{"formula": "chalcopyrite copper aluminum selenide", "xc": "r²SCAN", "Bader volume averaged over Cu sites [Å3]": 15.3, "Bader volume averaged over Al sites [Å3]": 6.4, "Bader volume averaged over Se sites [Å3]": 32.4}
{"formula": "RbInCrCl6", "sg": "C2", "xc": "r²SCAN+U+rVV10", "Bader volume averaged over Rb sites [Å3]": 28.7, "Bader volume averaged over In sites [Å3]": 13.7, "Bader volume averaged over Cr sites [Å3]": 11.6, "Bader volume averaged over Cl sites [Å3]": 32.2}
{"formula": "Pd3Se2", "sg": "C2/c", "xc": "r²SCAN", "Bader volume averaged over Pd sites [Å3]": 16.5, "Bader volume averaged over Se sites [Å3]": 19.0}
{"formula": "EuSn2Br6", "sg": "R-3m", "xc": "r²SCAN+rVV10", "Bader volume averaged over Eu sites [Å3]": 20.8, "Bader volume averaged over Sn sites [Å3]": 24.1, "Bader volume averaged over Br sites [Å3]": 39.4}
{"formula": "CuBrCl", "sg": "Cm", "xc": "r²SCAN+U+rVV10", "Bader volume averaged over Cu sites [Å3]": 11.6, "Bader volume averaged over Br sites [Å3]": 30.3, "Bader volume averaged over Cl sites [Å3]": 27.2}
{"formula": "ZrHg3", "sg": "Pm-3m", "xc": "r²SCAN", "Bader volume averaged over Zr sites [Å3]": 15.9, "Bader volume averaged over Hg sites [Å3]": 23.3}
{"formula": "Ag2Au3", "sg": "C2/m", "xc": "r²SCAN", "Bader volume averaged over Ag sites [Å3]": 15.8, "Bader volume averaged over Au sites [Å3]": 18.5}
{"formula": "MgSc2S3", "sg": "P-3m1", "xc": "r²SCAN", "Bader volume averaged over Mg sites [Å3]": 5.6, "Bader volume averaged over Sc sites [Å3]": 10.8, "Bader volume averaged over S sites [Å3]": 26.4}
{"formula": "CoMnS4", "sg": "P21/c", "xc": "r²SCAN", "Bader volume averaged over Co sites [Å3]": 9.6, "Bader volume averaged over Mn sites [Å3]": 9.1, "Bader volume averaged over S sites [Å3]": 16.7}
{"formula": "NaLiMn(CO3)(PO4)", "sg": "P21", "xc": "r²SCAN+U", "Bader volume averaged over Na sites [Å3]": 8.6, "Bader volume averaged over Li sites [Å3]": 3.4, "Bader volume averaged over Mn sites [Å3]": 8.3, "Bader volume averaged over C sites [Å3]": 3.4, "Bader volume averaged over P sites [Å3]": 2.8, "Bader volume averaged over O sites [Å3]": 16.2}
{"formula": "CeTc4P2", "sg": "Cmmm", "xc": "r²SCAN", "Bader volume averaged over Ce sites [Å3]": 18.8, "Bader volume averaged over Tc sites [Å3]": 14.8, "Bader volume averaged over P sites [Å3]": 16.5}
{"formula": "TaNb2Mn8Al", "sg": "P3m1", "xc": "r²SCAN", "Bader volume averaged over Ta sites [Å3]": 16.5, "Bader volume averaged over Nb sites [Å3]": 15.9, "Bader volume averaged over Mn sites [Å3]": 13.6, "Bader volume averaged over Al sites [Å3]": 12.2}